DFT results

Formula & Space group & Case & Functional & Remark & Result \\
\hline
surface-hydroxylated (0001) α-Al$_{2}$O$_{3}$ (areal density of bridging OH = 15.3 nm⁻²) & - & surface O atom (bonded to 2 Al, and to W of the adsorbate; accepting an H bond from O; level with the adsorbate-free surface's top heavy atom; one of 2 alike) beside the adsorbed product of the step O-H* + O-WF5* → (O)2WF4* + HF (earlier: WF6 binds at O-H and loses F as HF), θ = 0.73 nm⁻² & r2SCAN+rVV10 & the product may have lower forms & length of the shortest oxygen–aluminum bond 1.84 angstrom; longest O–Al bond 2.00 angstrom; bond length between surface O and adsorbate W 1.89 angstrom; H···acceptor distance of the hydrogen bond accepted from O 2.25 angstrom \\
In-Ga-O in the amorphous phase (In:Ga at. ratio 1:5) & - & Ga atom (neighbours O at 1.84, 1.85 and 1.97 Å; nearest metal In at 2.99 Å; 2.13 Å from the defect) with the most spin in its sphere at an O vacancy with one H 3.1 Å away (charge 0; as a hydroxyl; the missing O was bonded to 1 In and 2 Ga; the metals nearest to the vacant site are Ga at 1.5 Å, Ga at 1.5 Å, Ga at 3.0 Å, In at 3.0 Å and In at 3.4 Å) & HSE06 on r2SCAN geometries & not checked against measurements; a learned potential made the glass; this method's Ga and In couplings were 30 to 70% too small in two measured radicals; the isotropic part lacks core polarization; this form is never the stable one in HSE06 & Ga-69 isotropic HFCC 3902 MHz; ⁶⁹Ga principal hyperfine coupling (smallest in magnitude) 3811 MHz; intermediate-magnitude principal value of the ⁶⁹Ga hyperfine tensor 3812 MHz; ⁶⁹Ga hyperfine coupling A$_{zz}$ (largest-magnitude principal value) 4082 MHz \\
Cu & Fm-3m & cleavage through a sheet of Sn on Cu sites in the (111) plane, 9.04 Sn per nm² or 1 per 2 primitive cells of the plane, neutral cell, cut between atomic planes 2.06 Å apart & RPBE on rescaled r2SCAN geometries & not checked against measurements; the guests by themselves already part the crystal & relaxed work of separation W$_{sep}$ (both surfaces combined) 0.807 J/m2 \\
fluorite cerium(IV) oxide & - & point defect $\mathrm{Se_{O}}$, under the most favourable growth conditions for the dopant, Δμ_Se = 0 eV and Δμ_O = -2.57 eV relative to the elemental phases & r2SCAN with HSE06 band edges & not checked against measurements & energy of formation for net charge +4 with the electron chemical potential at the VBM -4.32 eV; energy of formation for net charge +3 with the electron chemical potential at the VBM -2.09 eV; energy of formation for net charge +2 with the electron chemical potential at the VBM -0.47 eV; energy of formation for net charge +1 with the electron chemical potential at the VBM 1.76 eV; energy of formation for net charge 0 with the electron chemical potential at the VBM 3.16 eV \\